First-principles data

With r²SCAN+SOC, we obtain for InPd$_4$Pt$_2$(100) surface (C2/m, #12) (8.6 Å film) a workfunction of 4.82 eV.
Calculations on neutral Vac$_{S}$ (site 2 of 8) in TaW$_2$VS$_8$ (P3m1, #156) (36-atom cell) with rVV10 yield an average outward displacement of the defect's nearest neighbors of 0.306 angstrom and a largest atomic shift in the host crystal of 1.112 angstrom.
With HSE06 hybrid DFT, we obtain for a neutral Y vacancy (site 2 of 3) in Mg4Y5Ag (P4/mmm) (40-atom cell) a density of states within about 0.4 eV of the Fermi energy of 0.790 states/eV per atom.
With r2SCAN meta-GGA, we obtain for a neutral O vacancy (next to 1 Co, 2 Cr and 1 Fe) in CoCrFeO4 (Imma) (28-atom cell) (remark: not the ground state) an average outward displacement of the defect's nearest neighbors of -0.001 angstrom and a largest atomic shift in the host crystal of 0.117 angstrom.
Calculations on NiCo$_2$Fe(110) surface (P4mm, #99) (5.2 Å film) with DFT (PBEsol) yield a density of states within about 0.2 eV of the Fermi energy of 1.129 states/eV per atom, a spin polarization near E$_F$ of -72.60 % and a highest spin moment of any atom of 2.919 Bohr magnetons.
Calculations on neutral V$_{Fe}$ (site 4 of 4) in Fe$_8$RuMo$_3$ (P3m1, #156) (36-atom cell, from the pure elements) with DFT (PBEsol) yield a formation enthalpy of 1.91 eV.
With DFT (PBEsol), we obtain for Ni$_3$RuY$_4$ (P4/mmm, #123) (remark: without LO-TO splitting) a highest-frequency Γ mode without LO–TO splitting of 213 cm^-1.
Calculations on a (100) film of Ca4GeS5 (about 9 Å thick (on the ordered crystal's own axes), with Cd for the outermost Ca) with HSE06 hybrid DFT yield a calculated E$_{gap}$ of 2.09 eV.
With mBEEF, we obtain for the (11-20) surface of NaLiTa2S4 (P-3m1) (8.3 Å film) (remark: doubtful: it includes the strain energy of another functional's geometry) a specific surface energy of 1.37 J m⁻².
Calculations on neutral Ti$_{i}$ in Ti$_2$Ba$_2$O$_5$ (P4/mmm, #123) (36-atom cell, from the pure elements) with r²SCAN+SOC yield a formation enthalpy of 4.51 eV.
With r²SCAN+D3(BJ), we obtain for a sheet of SnPt3S8 (P2/m) (3 layers) an ionization potential of 6.23 eV.
With HSE06 hybrid DFT, we obtain for the (110) surface of NiCu3 (P4/mmm) (3.5 Å film) (remark: doubtful: it includes the strain energy of another functional's geometry) a specific surface energy of 1.26 J m⁻².